[transition-state theory on HSE06-D3(BJ)//r2SCAN+rVV10] a-SiO2 (4.1 OH/nm²), reaction O-H* + Zr(NMe2)4 → O-Zr(NMe2)3* + HNMe2 (Zr(NMe2)4 = tetrakis(dimethylamido)zirconium) at a full inhibitor layer of bis(dimethylamino)dimethylsilane (bound by SiMe2(NMe2)2 + H* → SiC4H12N* + C2H7N; 2.1 per nm²), 1.45 nm² cell, gas at 10 Pa (remark: not checked against measurements; one patch of a glass that a learned potential made; the slab has a lower form; with estimated vibrations): Arrhenius activation energy of the reaction from the adsorbed state (250 °C) = 0.68 eV, log10 of the rate constant of the reaction from the adsorbed state in s⁻¹ (250 °C) = 3.4, log10 of the reverse rate constant in s⁻¹ (250 °C) = 4.0, log10 of the reaction probability per collision (250 °C) = -9.2
[transition-state theory on r2SCAN+rVV10] a-Al2O3 (7.2 OH/nm²), reaction OH* + nPrCOOH → C4H7O2* + H2O (nPrCOOH = butanoic acid), 1.11 nm² cell, gas at 10 Pa (remark: this method missed its lab check on sticking probabilities; one patch of a glass that a learned potential made; the slab has a lower form; with estimated vibrations): Arrhenius activation energy of the reaction from the adsorbed state (250 °C) = 0.56 eV, log10 of the prefactor of the reaction from the adsorbed state in s⁻¹ (250 °C) = 12.8, log10 of the rate constant of the reaction from the adsorbed state in s⁻¹ (250 °C) = 7.4, log10 of the reverse rate constant in s⁻¹ (250 °C) = 11.3, log10 of the reaction probability per collision (250 °C) = 0.0
[transition-state theory on HSE06-D3(BJ)//r2SCAN+rVV10] adsorbate-free Ge(100) with p(2×2) dimer buckling, reaction SiH3Me → SiH2Me* + H* (SiH3Me = methylsilane), 1.28 nm² cell, gas at 10 Pa (remark: r2SCAN+rVV10 missed its lab check on sticking probabilities; a lower path may exist): Arrhenius activation energy of the reaction from the adsorbed state (250 °C) = 0.68 eV, log10 of the rate constant of the reaction from the adsorbed state in s⁻¹ (250 °C) = 5.8, log10 of the reverse rate constant in s⁻¹ (250 °C) = -4.2, log10 of the forward rate per site in s⁻¹, ignoring the reverse reaction (250 °C) = 0.2
[transition-state theory on optB88-vdW//r2SCAN+rVV10] Cu(111) (clean surface), reaction [C6H6N]* + Hf(OiPr)4 → OiPr* + [C6H6N]Hf(OiPr)3 (Hf(OiPr)4 = tetraisopropoxohafnium) at a full inhibitor layer of aniline (bound by aniline → C6H6N* + ½ H2; 5.4 per nm²), 1.48 nm² cell, gas at 10 Pa (remark: not checked against measurements; a surface atom is drawn up, over an unknown barrier; an inhibitor lifts off the surface, over an unknown barrier; an unconfirmed saddle; with estimated vibrations): Arrhenius activation energy of the reaction from the adsorbed state (250 °C) = 1.53 eV, log10 of the rate constant of the reaction from the adsorbed state in s⁻¹ (250 °C) = -2.8, log10 of the reverse rate constant in s⁻¹ (250 °C) = 8.8, log10 of the reaction probability per collision (250 °C) = -21.7
[transition-state theory on HSE06-D3(BJ)//r2SCAN+rVV10] Si(110) covered by a monolayer of hydrogen (one atom bound to each uppermost Si), reaction Si-H* + SiH4 → Si-SiH3* + H2, 1.25 nm² cell, gas at 10 Pa (remark: r2SCAN+rVV10 missed its lab check on sticking probabilities; a lower path may exist): Arrhenius activation energy of the reaction from the adsorbed state (250 °C) = 2.48 eV, log10 of the rate constant of the reaction from the adsorbed state in s⁻¹ (250 °C) = -12.1, log10 of the reverse rate constant in s⁻¹ (250 °C) = -15.0, log10 of the reaction probability per collision (250 °C) = -24.6
[transition-state theory on optB88-vdW//r2SCAN+rVV10] a-TiO2 (4.1 OH/nm²), reaction O-H* + TiCl4 → O-TiCl3* + HCl at a full inhibitor layer of bis(dimethylamino)dimethylsilane (bound by SiMe2(NMe2)2 + H* → SiC4H12N* + C2H7N; 2.0 per nm²), 1.46 nm² cell, gas at 10 Pa (remark: not checked against measurements; from a constrained structure, not a true saddle; one patch of a glass that a learned potential made; the products lie above the transition state; with estimated vibrations): Arrhenius activation energy of the reaction from the adsorbed state (250 °C) = 0.25 eV, log10 of the rate constant of the reaction from the adsorbed state in s⁻¹ (250 °C) = 9.3, log10 of the reaction probability per collision (250 °C) = -4.1
[transition-state theory on r2SCAN+rVV10] a-HfO2 (6.7 OH/nm²), reaction C6H13S* + H2O → HexSH + OH* at a full inhibitor layer of hexanethiol (bound by HexSH + OH* → C6H13S* + H2O; 4.2 per nm²), 1.19 nm² cell, gas at 10 Pa (remark: this method missed its lab check on layers' densities and losses; one patch of a glass that a learned potential made): Arrhenius activation energy of the reaction from the adsorbed state (250 °C) = 0.95 eV, log10 of the prefactor of the reaction from the adsorbed state in s⁻¹ (250 °C) = 13.0, log10 of the rate constant of the reaction from the adsorbed state in s⁻¹ (250 °C) = 3.9, log10 of the reverse rate constant in s⁻¹ (250 °C) = 12.9, log10 of the reaction probability per collision (250 °C) = -6.0
[transition-state theory on optB88-vdW//r2SCAN+rVV10] W(110) (clean surface), reaction Hf(NMe2)4 → C8H23HfN4* + H* (by C-H scission; Hf(NMe2)4 = tetrakis(dimethylamido)hafnium) at a full inhibitor layer of benzenethiol (bound by PhSH → C6H5* + S* + ½ H2; 2.0 per nm²), 1.48 nm² cell, gas at 10 Pa (remark: not checked against measurements; an unconfirmed saddle; with estimated vibrations): Arrhenius activation energy of the reaction from the adsorbed state (250 °C) = 0.50 eV, log10 of the rate constant of the reaction from the adsorbed state in s⁻¹ (250 °C) = 3.7, log10 of the reaction probability per collision (250 °C) = -5.6
[transition-state theory on r2SCAN+rVV10] Ru(0001) (clean surface), reaction APTES → C9H22NO3Si* + H* (by C-H scission; APTES = (3-aminopropyl)triethoxysilane), 1.01 nm² cell, gas at 10 Pa (remark: this method missed its lab check on sticking probabilities; crowded by its periodic images; with estimated vibrations): Arrhenius activation energy of the reaction from the adsorbed state (250 °C) = 0.30 eV, log10 of the prefactor of the reaction from the adsorbed state in s⁻¹ (250 °C) = 12.6, log10 of the rate constant of the reaction from the adsorbed state in s⁻¹ (250 °C) = 9.7, log10 of the reverse rate constant in s⁻¹ (250 °C) = 2.1, log10 of the reaction probability per collision (250 °C) = 0.0
[transition-state theory on rev-vdW-DF2//r2SCAN+rVV10] a-Ta2O5 (4.7 OH/nm²), reaction Ru(tmm)(CO)3 → Ru(tmm)(CO)2* + CO (Ru(tmm)(CO)3 = tricarbonyl(trimethylenemethane)ruthenium) at a full inhibitor layer of acetylacetone (enol) (bound by Hacac + OH* → C5H7O2* + H2O; 3.1 per nm²), less one molecule per cell,, 1.27 nm² cell, gas at 10 Pa (remark: not checked against measurements; an unconfirmed saddle; one patch of a glass that a learned potential made; the slab has a lower form; with estimated vibrations): Arrhenius activation energy of the reaction from the adsorbed state (250 °C) = 1.66 eV, log10 of the rate constant of the reaction from the adsorbed state in s⁻¹ (250 °C) = -1.8, log10 of the reverse rate constant in s⁻¹ (250 °C) = 11.0, log10 of the reaction probability per collision (250 °C) = -13.0
[transition-state theory on optB88-vdW//r2SCAN+rVV10] Cu native-oxide surrogate, Cu2O(100) with 5.6 bridging OH per square nanometer, reaction Ru(EtCp)2 → C14H17Ru* + H* (by C-H scission; Ru(EtCp)2 = bis(ethylcyclopentadienyl)ruthenium) at a full inhibitor layer of butylphosphonic acid (bound by BuPO3H2 + OH* → PC4H10O3* + H2O; 5.6 per nm²), less one molecule per cell,, 1.43 nm² cell, gas at 10 Pa (remark: not checked against measurements; a surface atom is drawn up, over an unknown barrier; from a constrained structure, not a true saddle; the reference layer relaxed to a lower form; with estimated vibrations): Arrhenius activation energy of the reaction from the adsorbed state (250 °C) = 3.41 eV, log10 of the rate constant of the reaction from the adsorbed state in s⁻¹ (250 °C) = -18.8, log10 of the reaction probability per collision (250 °C) = -28.7
[transition-state theory on r2SCAN+rVV10] bare Mo(110), reaction [C3H5O]* + MoCl5 → Cl* + [C3H5O]MoCl4* at a full inhibitor layer of acetone (bound by acetone → C3H5O* + ½ H2; 4.6 per nm²), 1.54 nm² cell, gas at 10 Pa (remark: not checked against measurements; each molecule is taken to wait as the bound ion; from a constrained structure, not a true saddle; the adsorbed precursor is ionized, so this holds only at about one per cell; the top may be a constrained point on the way into the layer; with estimated vibrations): Arrhenius activation energy of the reaction from the adsorbed state (400 °C) = 0.29 eV, log10 of the prefactor of the reaction from the adsorbed state in s⁻¹ (400 °C) = 12.0, log10 of the rate constant of the reaction from the adsorbed state in s⁻¹ (400 °C) = 9.8, log10 of the forward rate per site in s⁻¹, ignoring the reverse reaction (400 °C) = 4.1
[transition-state theory on HSE06-D3(BJ)//r2SCAN+rVV10] amorphous Si3N4, surface groups: 4.3 NH2/nm² + 4.3 NH/nm², reaction N-H* + Si(nPr)Cl3 → N-Si(nPr)Cl2* + HCl (Si(nPr)Cl3 = trichloro(propyl)silane), 1.16 nm² cell, gas at 10 Pa (remark: r2SCAN+rVV10 missed its lab check on sticking probabilities; its edge-sharing tetrahedra may be unusually reactive; one patch of a glass that a learned potential made; the slab has a lower form): Arrhenius activation energy of the reaction from the adsorbed state (250 °C) = 0.51 eV, log10 of the rate constant of the reaction from the adsorbed state in s⁻¹ (250 °C) = 5.6, log10 of the reverse rate constant in s⁻¹ (250 °C) = 8.4, log10 of the reaction probability per collision (250 °C) = -4.8
[transition-state theory on rev-vdW-DF2//r2SCAN+rVV10] clean TiN(100), reaction [C6H6N]* + Ru(dmbd)(CO)3 → [C6H6N]Ru(dmbd)(CO)2* + CO (Ru(dmbd)(CO)3 = tricarbonyl(2,3-dimethylbutadiene)ruthenium) at a full inhibitor layer of aniline (bound by aniline → C6H6N* + ½ H2; 4.5 per nm²), less one molecule per cell,, 1.78 nm² cell, gas at 10 Pa (remark: not checked against measurements; an unconfirmed saddle; with estimated vibrations): Arrhenius activation energy of the reaction from the adsorbed state (250 °C) = 2.36 eV, log10 of the rate constant of the reaction from the adsorbed state in s⁻¹ (250 °C) = -9.7, log10 of the reverse rate constant in s⁻¹ (250 °C) = 3.0, log10 of the reaction probability per collision (250 °C) = -26.9
[transition-state theory on optB88-vdW//r2SCAN+rVV10] adsorbate-free Si0.5Ge0.5(100) with p(2×2) dimer buckling, reaction SiHCl3 → SiHCl2* + Cl*, 1.22 nm² cell, gas at 10 Pa (remark: r2SCAN+rVV10 missed its lab check on sticking probabilities; a lower path may exist; one random arrangement of the alloy): Arrhenius activation energy of the reaction from the adsorbed state (250 °C) = 0.39 eV, log10 of the rate constant of the reaction from the adsorbed state in s⁻¹ (250 °C) = 8.0, log10 of the reverse rate constant in s⁻¹ (250 °C) = -5.5, log10 of the reaction probability per collision (250 °C) = -4.0
[transition-state theory on optB88-vdW//r2SCAN+rVV10] Pt(111) (clean surface), reaction MoO2Cl2 → MoO2Cl* + Cl* at a full inhibitor layer of 3-hexyne (bound by hexyne → C6H9* + ½ H2; 3.0 per nm²), less one molecule per cell,, 1.67 nm² cell, gas at 10 Pa (remark: not checked against measurements; from a constrained structure, not a true saddle; with estimated vibrations): Arrhenius activation energy of the reaction from the adsorbed state (400 °C) = 0.24 eV, log10 of the rate constant of the reaction from the adsorbed state in s⁻¹ (400 °C) = 11.4, log10 of the reverse rate constant in s⁻¹ (400 °C) = 11.4, log10 of the forward rate per site in s⁻¹, ignoring the reverse reaction (400 °C) = 4.2